ωB97M-V//PBE0-D3(BJ) predicts that the gas-phase reaction In(OEt)3 → In(OEt)2 + OEt (remark: not checked against measurements) has a bond dissociation enthalpy (BDE) at 298 K of 286.6 kJ mol⁻¹, a reaction Gibbs free energy at 298 K and 1 bar of 229 kJ mol⁻¹, a reaction Gibbs free energy at 500 K and 1 bar of 188 kJ mol⁻¹ and a reaction Gibbs free energy at 700 K and 1 bar of 147 kJ mol⁻¹.
PBE0-D3(BJ) gives the gas-phase reaction SbMe2Et → SbMe2 + Et a bond dissociation enthalpy (BDE) at 298 K of 226.3 kJ mol⁻¹ and a ΔrS(298 K, 1 bar) of 179 J/(mol K).
CCSD(T)//PBE0-D3(BJ) predicts that the gas-phase reaction BiCl2(OiPr) → BiCl2 + OiPr (remark: not checked against measurements) has a bond dissociation enthalpy (BDE) at 298 K of 271.2 kJ mol⁻¹.
PBE0-D3(BJ) gives the gas-phase reaction WF5Cl → WF5 + Cl a bond dissociation enthalpy (BDE) at 298 K of 322.5 kJ mol⁻¹ and a ΔrS(298 K, 1 bar) of 160 J/(mol K).
ωB97M(2)//PBE0-D3(BJ) predicts that the gas-phase reaction MoF4(OH) → MoF4 + OH (remark: not checked against measurements) has a bond dissociation enthalpy (BDE) at 298 K of 339.7 kJ mol⁻¹.
PBE0-D3(BJ) gives the gas-phase reaction Zr(NMe2)3(Me-amd) → Zr(NMe2)3 + Me-amd (Me-amd: N,N'-dimethylacetamidinato) (remark: not checked against measurements) a bond dissociation enthalpy (BDE) at 298 K of 426.7 kJ mol⁻¹ and a ΔrS(298 K, 1 bar) of 189 J/(mol K).
r²SCAN-D4//PBE0-D3(BJ) predicts that the gas-phase reaction Hf(OMe)4(PMe3) → Hf(OMe)4 + PMe3 (remark: not checked against measurements) has a bond dissociation enthalpy (BDE) at 298 K of 49.6 kJ mol⁻¹.
r²SCAN-D4//PBE0-D3(BJ) predicts that the gas-phase reaction Se(SiH3)Cl → SeCl + SiH3 has a bond dissociation enthalpy (BDE) at 298 K of 279.6 kJ mol⁻¹.
r²SCAN-D4//PBE0-D3(BJ) predicts that the gas-phase reaction SeMePh → SeMe + Ph (remark: not checked against measurements) has a bond dissociation enthalpy (BDE) at 298 K of 292.5 kJ mol⁻¹.
ωB97M(2)//PBE0-D3(BJ) gives the gas-phase reaction YPh3 → YPh2 + Ph (remark: not checked against measurements) a bond dissociation enthalpy (BDE) at 298 K of 335.9 kJ mol⁻¹.
r²SCAN-D4//PBE0-D3(BJ) gives the gas-phase reaction SnH3(NH2) → SnH3 + NH2 (remark: not checked against measurements) a bond dissociation enthalpy (BDE) at 298 K of 288.1 kJ mol⁻¹.
PBE0-D3(BJ) gives the gas-phase reaction Ru(PhEt)(dmbd) → Ru(PhEt) + dmbd (PhEt: ethylbenzene, dmbd: 2,3-dimethylbutadiene) (remark: not checked against measurements) a bond dissociation enthalpy (BDE) at 298 K of 353.8 kJ mol⁻¹ and a ΔrS(298 K, 1 bar) of 216 J/(mol K).
ωB97M(2)//PBE0-D3(BJ) gives the gas-phase reaction ZrCl4(NHMe2) → ZrCl4 + HNMe2 (remark: not checked against measurements) a bond dissociation enthalpy (BDE) at 298 K of 109.3 kJ mol⁻¹.
ωB97M(2)//PBE0-D3(BJ) predicts that the gas-phase reaction AsH2(iBu) → AsH2 + iBu has a bond dissociation enthalpy (BDE) at 298 K of 263.1 kJ mol⁻¹.
ωB97M-V//PBE0-D3(BJ) gives the gas-phase reaction RuF → Ru + F (remark: not checked against measurements; unsure, as CCSD(T) disagrees; spin-orbit coupling is treated only roughly) a bond dissociation enthalpy (BDE) at 298 K of 428.2 kJ mol⁻¹, a reaction Gibbs free energy at 298 K and 1 bar of 397 kJ mol⁻¹, a reaction Gibbs free energy at 500 K and 1 bar of 375 kJ mol⁻¹ and a reaction Gibbs free energy at 700 K and 1 bar of 353 kJ mol⁻¹.
PBE0-D3(BJ) gives the gas-phase reaction Se(vinyl)Cl → SeCl + vinyl (remark: not checked against measurements) a bond dissociation enthalpy (BDE) at 298 K of 297.6 kJ mol⁻¹ and a ΔrS(298 K, 1 bar) of 161 J/(mol K).
r²SCAN-D4//PBE0-D3(BJ) predicts that the gas-phase reaction Pd(MeCp)(allyl) → Pd(MeCp) + allyl (remark: not checked against measurements) has a bond dissociation enthalpy (BDE) at 298 K of 307.2 kJ mol⁻¹.
r²SCAN-D4//PBE0-D3(BJ) predicts that the gas-phase reaction SiF4(PH3) → SiF4 + PH3 (remark: not checked against measurements; a ligand is only loosely held) has a bond dissociation enthalpy (BDE) at 298 K of 3.8 kJ mol⁻¹.
PBE0-D3(BJ) gives the gas-phase reaction MoOF3 → MoOF2 + F a bond dissociation enthalpy (BDE) at 298 K of 442.9 kJ mol⁻¹ and a ΔrS(298 K, 1 bar) of 124 J/(mol K).
CCSD(T)//PBE0-D3(BJ) gives the gas-phase reaction RhCp(C4H6) → Rh(C4H6) + Cp (C4H6: butadiene) (remark: not checked against measurements) a bond dissociation enthalpy (BDE) at 298 K of 461.6 kJ mol⁻¹.
PBE0-D3(BJ) predicts that the gas-phase reaction GeF4(CO) → GeF4 + CO (remark: not checked against measurements; a ligand is only loosely held) has a bond dissociation enthalpy (BDE) at 298 K of 6.3 kJ mol⁻¹ and a ΔrS(298 K, 1 bar) of 104 J/(mol K).
CCSD(T)//PBE0-D3(BJ) gives the gas-phase reaction BiMe2(NiPr2) → BiMe2 + NiPr2 (remark: not checked against measurements) a bond dissociation enthalpy (BDE) at 298 K of 179.1 kJ mol⁻¹.
CCSD(T)//PBE0-D3(BJ) gives the gas-phase reaction GaEt3 → GaEt2 + Et (remark: not checked against measurements) a bond dissociation enthalpy (BDE) at 298 K of 298.2 kJ mol⁻¹.
ωB97M-V//PBE0-D3(BJ) predicts that the gas-phase reaction AlCl2(OtBu) → AlCl(OtBu) + Cl (remark: not checked against measurements) has a bond dissociation enthalpy (BDE) at 298 K of 498.5 kJ mol⁻¹, a reaction Gibbs free energy at 298 K and 1 bar of 457 kJ mol⁻¹, a reaction Gibbs free energy at 500 K and 1 bar of 429 kJ mol⁻¹ and a reaction Gibbs free energy at 700 K and 1 bar of 401 kJ mol⁻¹.